Simulation summary

compound	space group	case	functional	result
Sn3GeO8	P2	-	PBEsol	unit cell dimension a 4.650 angstrom; lattice constant b 5.653 angstrom; unit cell dimension c 5.140 angstrom
MgGaAlO4	Imma	Bi substituting for Mg, 1 in 4	PBE	unit cell dimension a 5.872 angstrom; lattice constant b 6.060 angstrom; unit cell dimension c 8.610 angstrom; mean dopant-site bond length (CN = 4) 2.236 angstrom; relative change in volume per atom 6.632 %
tetragonal NRuTa	P4/nmm, no. 129	-	PBE	unit cell dimension a 3.023 angstrom; unit cell dimension c 7.981 angstrom; crystal density 13.48 g/cc; average nearest-neighbour interatomic distance 2.143 angstrom; minimum atomic pair distance r_min 2.129 angstrom
monoclinic AlAuO7V2	C2, no. 5	vanadium-site molybdenum (Mo(V)), 1 in 6	PBEsol	unit cell dimension a 7.072 angstrom; lattice constant b 7.913 angstrom; unit cell dimension c 4.978 angstrom; mean dopant-site bond length (CN = 4) 1.805 angstrom; relative change in volume per atom 1.117 %